{"formula": "TiN", "sg": "Fm-3m", "case": "B step (close-packed, with a triangular microfacet) on the Ti-ended (111) surface, unreconstructed, one layer high, from the vicinal (331) surface with terraces 6.0 Å wide, second lowest-energy edge termination in PBEsol at midway chemical potentials, whose least coordinated atom is Ti with 2 neighbours, with 0.33 fewer N atoms per period than the crystal and its terraces would have", "xc": "RPBE on rescaled PBEsol geometries", "remark": "such dipoles came out smaller than the few measured ones", "electric dipole moment of one repeat length of step (positive for work function change ΔΦ < 0) [D]": 0.488}
{"formula": "cobalt metal", "sg": "P6_3/mmc", "case": "[0001] step on the (10-10) surface, unreconstructed, terrace ending in a close pair of planes, one layer high, from the vicinal (2-1-10) surface with terraces 3.7 Å wide, lowest-energy edge termination in PBEsol, whose least coordinated atom is Co with 7 neighbours", "xc": "r2SCAN+rVV10 on rescaled PBEsol geometries", "remark": "such dipoles came out smaller than the few measured ones", "electric dipole moment of one repeat length of step (positive for work function change ΔΦ < 0) [D]": 0.103}
{"formula": "Pt", "sg": "Fm-3m", "case": "open step along [11-2] on the (111) surface, unreconstructed, one layer high, from the vicinal (132) surface with terraces 5.5 Å wide", "xc": "RPBE on rescaled PBEsol geometries", "remark": "such dipoles came out smaller than the few measured ones", "electric dipole moment of one repeat length of step (positive for work function change ΔΦ < 0) [D]": 0.185}